Computed values

Si₂CGe (Pmn2₁, orthorhombic), (100)-oriented surface, 8.4 Å thick film by PBEsol (remark: doubtful: it includes the strain energy of another functional's geometry) → surface formation energy 0.83 J/m2
Li2GeSe3 (Cc) by PBE → electron effective mass m* 0.38 m0
Zr₃Ru₃VSi₂ (P6̄2m, hexagonal), (101̄0)-oriented surface, 5.7 Å thick film by PBE → surface formation energy 2.55 J/m2
K₂NaSb (P6₃mc, hexagonal) by PET-OMAD-S (machine-learned potential) → formation enthalpy -0.38 eV/atom